r²SCAN+rVV10 predicts that UAs2O6 in C2/m, No. 12 has a hole density of states mass of 1.6 m_e, an effective density of valence states at 300 K of 5e+19 per cm³ and a distance to the next valence band of 0.82 eV.
r²SCAN+rVV10 predicts that C12H11CdN9O3 in C2, No. 5 has a hole density of states mass of 11 m_e, an effective density of valence states at 300 K of 9.6e+20 per cm³ and a distance to the next valence band of 0.00 eV.
r²SCAN gives InGeTaS5 in P-1, No. 2 a hole density of states mass of 1.7 m_e, an effective density of valence states at 300 K of 5.4e+19 per cm³ and a distance to the next valence band of 0.44 eV.
r²SCAN+rVV10 predicts that GdBiI6 in C2 has a hole density of states mass of 3.1 m_e, an effective density of valence states at 300 K of 1.4e+20 per cm³, a distance to the next valence band of its spin of 0.02 eV and a distance to the valence top of the other spin of 0.04 eV.
r²SCAN+rVV10 gives SnF4 in Ccce, No. 68 a hole density of states mass of 12 m_e, an effective density of valence states at 300 K of 1.1e+21 per cm³ and a distance to the next valence band of 0.00 eV.
r²SCAN+rVV10 gives BaSb2F12 in P-1, No. 2 a hole density of states mass of 23 m_e, an effective density of valence states at 300 K of 2.8e+21 per cm³ and a distance to the next valence band of 0.00 eV.
r²SCAN+rVV10 gives AgReCl6 in C2/m a hole density of states mass of 4.8 m_e, an effective density of valence states at 300 K of 2.6e+20 per cm³ and a distance to the next valence band of its spin of 0.01 eV.
r²SCAN+rVV10 gives MgV2O2F8 in C2/m, No. 12 a hole density of states mass of 18 m_e, an effective density of valence states at 300 K of 1.9e+21 per cm³ and a distance to the next valence band of 0.00 eV.
r²SCAN+rVV10 gives C4H16I4N2O2Pb in P21/c, No. 14 a hole density of states mass of 0.45 m_e, an effective density of valence states at 300 K of 7.6e+18 per cm³ and a distance to the next valence band of 0.32 eV.
r²SCAN+rVV10 gives YVSe4 in P-1, No. 2 a hole density of states mass of 3.5 m_e, an effective density of valence states at 300 K of 1.7e+20 per cm³ and a distance to the next valence band of 0.03 eV.
r²SCAN+rVV10 predicts that Pb4Sb6S13 in C2/m has a hole density of states mass of 2.1 m_e, an effective density of valence states at 300 K of 7.4e+19 per cm³ and a distance to the next valence band of 0.03 eV.
r²SCAN+rVV10 gives TbPSe4 in P-1 a hole density of states mass of 3.3 m_e, an effective density of valence states at 300 K of 1.5e+20 per cm³ and a distance to the next valence band of 0.08 eV.